DFT results

| compound | space group | system | method | remark | result |
|---|---|---|---|---|---|
| HfO4Zr | Cmmm | Ba on the Hf site | DFT (r2SCAN) | this charge state isn't settled | nearest-neighbor Ba-O distance (charge state +2) 2.39 angstrom; barium displacement from the lattice site in the +2 charge state 0.82 angstrom; nearest-neighbor Ba-O distance (charge state +1) 2.42 angstrom; barium displacement from the lattice site in the +1 charge state 1.02 angstrom; nearest-neighbor Ba-O distance (charge state -1) 2.39 angstrom; barium displacement from the lattice site in the -1 charge state 0.52 angstrom |
| bixbyite Dy2O3 | - | Ba on the Dy site, site 8a, first coordination shell 6 × O, average site–O distance 2.28 Å | hybrid DFT (HSE06) | - | nearest-neighbor Ba-O distance (charge state +1) 2.54 angstrom; barium displacement from the lattice site in the +1 charge state 0.16 angstrom; nearest-neighbor Ba-O distance (charge state -1) 2.53 angstrom; barium displacement from the lattice site in the -1 charge state 0.01 angstrom |